Calculated properties

[PBEsol] Ir [Fm-3m], [1-12] step on the (110) surface, non-reconstructed (11 9 -1) vicinal slab, 1 ML step height, 11.1 Å terrace width: lowering of the step energy by relaxation (per period) = 108 meV, number of missing neighbours per period (within 3.25 Å, beyond the terraces') = 1, step period = 4.70 Å, step height = 1.36 Å
[PBEsol] Co [P63/mmc], step along [-12-10] on the (10-10) surface, unreconstructed, terrace ending in a close pair of planes, one layer high, from the vicinal (20-21) surface with terraces 7.9 Å wide, lowest-energy edge termination in PBEsol, whose least coordinated atom is Co with 8 neighbours: lowering of the step energy by relaxation (per period) = 5 meV, number of missing neighbours per period (within 2.92 Å, beyond the terraces') = 1, step period = 2.45 Å, step height = 2.13 Å